Calculated properties

Calculations on the tantalum vanadium molybdenum oxide TaV2MoO6 (R3, rhombohedral) with r²SCAN+rVV10 (remark: doubtful) yield a hole effective mass m_h* harmonically averaged over directions of 3.757 m_0 and a largest atomic spin magnetic moment of 2.083 μB. With rMS-RPBEl, we obtain for CsRb3Se2 (P-4m2) a hole effective mass m_h* harmonically averaged over directions of 2.816 m_0. With BLYP, we obtain for Pb3Sn2Se2Te3 (R3m, rhombohedral) (remark: doubtful) a hole effective mass m_h* harmonically averaged over directions of 0.107 m_0. Calculations on HgInI (F-43m) with r2SCAN yield a hole effective mass m_h* harmonically averaged over directions of 0.269 m_0.